With HSE06@PBE, we obtain for a freestanding sheet of In$_{2}$SeS (R3m, rhombohedral) (4 monolayers) a calculated lowest direct band-gap energy E$_{dir}$ of 1.317 eV.